Computed values

a-In–Ga–Zn–O with cation ratio In:Ga:Zn = 1:4:1, Zn atom (neighbours O at 1.89, 1.94, 2.07 and 2.14 Å; nearest metal Ga at 2.76 Å; 2.69 Å from the defect) at an O vacancy holding two H (charge +1; as two H on metals; the missing O was bonded to 3 Ga and 1 Zn; nearest metals Ga at 1.8 Å, Ga at 2.0 Å, Ga at 2.4 Å, Zn at 2.5 Å and Ga at 3.5 Å); HSE06 on r2SCAN geometries (remark: a learned potential made the glass; the structure isn't a minimum in HSE06; the isotropic part lacks core polarization; this form is never the stable one in HSE06); isotropic HFCC of ⁶⁷Zn -6.0 MHz; smallest-magnitude principal value of the ⁶⁷Zn hyperfine tensor -5.8 MHz; principal ⁶⁷Zn HFCC (middle in magnitude) -6.1 MHz; ⁶⁷Zn hyperfine tensor eigenvalue of greatest magnitude -6.2 MHz
amorphous InGaZnO4 (cooled at 3 K/ps), Zn atom (neighbours O at 1.93, 1.98, 2.09 and 2.17 Å; nearest metal In at 3.07 Å; 3.97 Å from the defect) at an O vacancy (charge +1; the missing O was bonded to 2 In, 1 Ga and 1 Zn; nearest metals Zn at 1.8 Å, In at 2.0 Å, Ga at 2.1 Å, In at 3.1 Å and Ga at 3.6 Å); HSE06 on r2SCAN geometries (remark: not checked against measurements; a learned potential made the glass; it may ionize in a larger cell; the isotropic part lacks core polarization; this form is never the stable one in HSE06); isotropic HFCC of ⁶⁷Zn 24.6 MHz; smallest-magnitude principal value of the ⁶⁷Zn hyperfine tensor 24.0 MHz; principal ⁶⁷Zn HFCC (middle in magnitude) 24.1 MHz; ⁶⁷Zn hyperfine tensor eigenvalue of greatest magnitude 25.6 MHz